According to r2SCAN, Er$_{2}$Co$_{12}$P$_{7}$ (P$\bar{6}$) has a closest Co–P contact distance of 2.11 Å and a closest Er–P contact distance of 2.79 Å.